amorphous InGaZnO4, O atom (bonded to 1 In, 2 Ga and 1 Zn; to 1 In, 2 Ga and 2 Zn without the defect; 3.96 Å from the defect) at an O vacancy with one H 2.3 Å away (charge -1; as H on metal; the missing O was bonded to 3 In and 1 Ga; the metals nearest to the vacant site are In at 1.9 Å, In at 1.9 Å, Ga at 2.1 Å, In at 2.6 Å and Ga at 3.6 Å) | LAK on r²SCAN geometries (remark: such values missed their lab check; a learned potential made the glass; it may ionize in a larger cell; metals trap two of the electrons, and in HSE06 such forms are almost never as stable as charge +1) | ¹⁷O quadrupolar coupling constant C_Q 2.25 MHz
WC in P-6m2, WC-type structure, in tension along [0001], other stresses relaxed | DFT (r2SCAN) (remark: past the first instability in r2SCAN) | strain perpendicular to both the pulling direction and [2-1-10] at 30% axial extension -4.3 % | strain perpendicular to both the pulling direction and [2-1-10] at 32.5% axial extension -4.7 % | strain perpendicular to both the pulling direction and [2-1-10] at 35% axial extension -5.1 %
polar orthorhombic (Pca21) HfO2 with Sn on 6.25% of the cation sites, (001) film at +2% biaxial strain, one quasi-random Hf30Sn2O64 cell, uniform polarization reversal with oxygen crossing the cation planes, through Pbcm | HSE06 on r²SCAN+rVV10 geometries | calculated E_g (at the transition state) 5.09 eV
aqueous SiH2(OH)-H + H2O reaction (Si-H cleavage), 3 additional explicit water molecules, pure water, associative mechanism | r²SCAN-D4/SMD//B3LYP-D4 (remark: this method missed its lab check) | activation free energy at 25 °C (largest rise from the reactants or any earlier minimum) 81.3 kJ mol⁻¹ | base-10 logarithm of the per-bond Eyring rate (s⁻¹) in neat water at 25 °C -1.4
anatase TiO2 with 1 Zn for Ti and 1 interstitial Zn in 8 formula units, lowest arrangement found, stress-free | r²SCAN+rVV10 (remark: this method missed its lab check; functionals give different forms of the rutile cell; these methods wrongly put other TiO2 phases below rutile) | total-energy difference (this phase minus rutile) 2.0 meV per formula unit
Sc–O bond cleavage in the scandium silicate cluster model Sc(OH)2(H2O)–OSi(OH)3 by HF with H3O⁺ in aqueous solution, 3 additional explicit water molecules, 1 M preassociated etchant, incoming ligand binds to the metal first | r²SCAN-D4/SMD//B3LYP-D4 (remark: this method missed its lab check; the metal has fewer neighbors than in many solids, so may react far more easily than its film; the metal may hold too few waters; ωB97M-V's barriers on metals are below measured ones; forms with a further bridge, which can be much lower, were left out) | activation free energy at 25 °C (largest rise from the reactants or any earlier minimum) 49.1 kJ mol⁻¹ | log10 of the pseudo-first-order Eyring rate constant per bond in s⁻¹ at 25 °C and 1 mol/L preassociated etchant 4.2
TiN in Fm-3m, Nb migration by the interstitial mechanism | DFT (r2SCAN) (remark: not checked against measurements; a lower path may be missing) | activation energy for migration in three dimensions 1.96 eV | transition-state solution energy of Nb, highest saddle, vs. elemental bulk Nb 12.36 eV
product complex of the gas-phase protolysis NiCp(NO) + CH3OH → Ni(CH3O)(NO) + CpH, singlet state | ωB97X-D3(BJ) (remark: spin-contaminated) | Ni–C distance (bond broken in the reaction) 2.39 Å | Mayer bond order of the Ni–C bond broken in the reaction 0.46 | H–O distance (bond broken in the reaction) 2.19 Å | Mayer bond order of the H–O bond broken in the reaction 0.03 | Ni–O distance (bond formed in the reaction) 1.80 Å | Mayer bond order for the nickel–oxygen bond established in the course of the reaction 0.82
cubic diamond (C), substitutional Cd, total magnetic moment 3 μB for q = +1 and 2 μB for q = 0 | DD-r²SCAN (remark: such values missed their lab check) | E_em^vert (e⁻ capture, initial q = +1) 3.65 eV | vertical optical transition energy for electron ionization at q = 0 3.92 eV | E_em for hole capture at q = 0 (vertical, if radiative) 1.67 eV | vertical absorption energy for exciting a valence band electron to the defect at charge +1 1.93 eV
the reaction Sc(Me-amd)3* → Sc(CH3NC(CH3)NCH2)(Me-amd)2* + H* on Sc/Si-terminated ScSi(010) (axes c < a < b), Me-amd: N,N'-dimethylacetamidinate | RPBE//rev-vdW-DF2 (remark: this method puts whole depositions too far uphill) | ΔE_rxn (species adsorbed separately) 0.03 eV
crystalline AlAs (F-43m) containing 6.25 Cd_Al impurities per hundred Al sites (1.4×10²¹ cm⁻³), periodically doped with neutral impurities, r2SCAN cell parameters from before doping | DFT (r2SCAN) (remark: the same calculation in HSE06 missed its lab check) | change in m_opt with SOC relative to without SOC (undoped host, RBA, matched hole density) 22 %
gallium zinc oxide (amorphous, 2 Ga per 1 Zn), O atom (bonded to 2 Ga and 1 Zn; 3.47 Å from the defect) at interstitial H (charge -1; as a hydroxyl; nearest metals Ga at 2.4 Å, Ga at 2.4 Å, Ga at 2.6 Å, Ga at 2.9 Å and Ga at 3.0 Å) | DFT (r2SCAN) (remark: such values missed their lab check; a learned potential made the glass; metals trap two of the electrons; includes a lasting rearrangement of the glass) | ¹⁷O quadrupolar coupling constant C_Q 5.26 MHz | quadrupolar asymmetry parameter η_Q 0.41